DFT results

We ran HSE06 on r2SCAN geometries on an O atom (bonded to 2 Ga and 2 Zn; 2.84 Å from the defect) at an O vacancy (charge 0; the missing O was bonded to 1 In, 1 Ga and 1 Zn; nearest metals In at 1.7 Å, Ga at 1.7 Å, Zn at 2.4 Å, Ga at 3.0 Å and Zn at 3.7 Å) in amorphous InGaZnO4 of low density (4.75 g/cm³) (remark: such values missed their lab check; a learned potential made the glass) and found that its nuclear quadrupole coupling constant C_Q of ¹⁷O is 3.04 MHz.
We ran r²SCAN on an O atom (bonded to 2 In, 1 Ga and 1 Zn; 2.83 Å from the defect) at an O vacancy (charge 0; the missing O was bonded to 1 In, 1 Ga and 1 Zn; nearest metals Ga at 1.4 Å, In at 1.8 Å, Zn at 2.4 Å, Zn at 3.2 Å and Zn at 3.3 Å) in In-Ga-Zn oxide (amorphous, 1:1:2 metal atomic ratio) (remark: such values missed their lab check; a learned potential made the glass) and found that its nuclear quadrupole coupling constant C_Q of ¹⁷O is 1.34 MHz and its EFG asymmetry parameter η is 0.66.